At the r2SCAN level, interstitial oxygen near the interface between amorphous SiO2 and the underlying amorphous InGaZnO4 (host a-InGaZnO4, depth from interface 2: 1.1 Å, bonded neighbors: 3 In at q = +2, 1 Ga and 2 Zn at q = -2) (remark: one site in one model; shallow levels aren't counted; the defect moves or rebonds away from this site) shows a stable charge with the Fermi level at the VBM of amorphous InGaZnO4 of 1 e and a stable charge with the Fermi level at the CBM of amorphous InGaZnO4 of -2 e.
At the TASK level, O vacancy in the vicinity of the a-InGaZnO4/a-Al2O3 interface (2.0 Å deep in the a-Al2O3 layer measured from interface 1, bonded to 2 Al and 1 In) (remark: one site in one model; shallow levels aren't counted; a lower structure may be missing) shows a stable charge with the Fermi level at the VBM of amorphous InGaZnO4 of 2 e and a stable charge with the Fermi level at the CBM of amorphous InGaZnO4 of 0.00 e.